Computed values

* hydroxylated (0001) slab of wurtzite ZnO (bridging OH: 5.6 nm⁻²), surface O atom (bonded to Zn, and to Ti of the adsorbate; 0.6 Å above the adsorbate-free surface's top heavy atom) beside the adsorbed product of the step O-H* + Ti(OiPr)4 → O-Ti(OiPr)3* + iPrOH, coverage 0.92 × 10¹⁴ cm⁻²: r2SCAN ΔSCF on r2SCAN+rVV10 geometries (remark: its lab check passed, but had no case like this; the slab has an unscreened polarization field; the product may have lower forms) final-state (screening) part of the O 1s shift (relative to the substrate's own line) 0.10 eV